DFT results

| crystal | symmetry | case | functional | remark | result |
|---|---|---|---|---|---|
| Sn2Ge3Se2Te3 | No. 44 | ε_[001] = +3%, uniaxial | PBEsol | - | energy relative to the unstrained cell 2.804 meV/atom; uniaxial stress, positive in tension 1.097 GPa |
| ZrMo2O8 | No. 12 | - | r2SCAN | - | electron effective mass 1.01 electron masses |
| FeHfF6 | No. 148 | - | r2SCAN | - | density of states within about 0.2 eV of the Fermi level 0.919 states/eV per atom; spin polarisation near the Fermi level -100 %; largest spin moment on one atom 3.658 μB |
| TiVSn2S8 | No. 164 | (0001) plane strained biaxially by -3.6%, remaining dimensions unchanged | HLE17 | - | magnetic moment 0.08 μB per atom |
| RuAg2O2F4 | No. 12 | (010)-plane biaxial strain: -3% | r2SCAN | - | calculated smallest direct gap 1.087 eV |
| KAgC2 | No. 131 | - | LDA | - | volume 22.3 Å³ per atom |
| La2Zn5Ga3 | No. 115 | - | SOGGA | doubtful | density of states within about 0.2 eV of the Fermi level 0.358 states/eV per atom |
| CoGe | No. 216 | - | r²SCAN+rVV10 | - | density of states within about 0.2 eV of the Fermi level 0.575 states/eV per atom; mean Fermi velocity 5.261 10⁵ m/s; energy relative to the C2/m structure 771.9 meV/atom |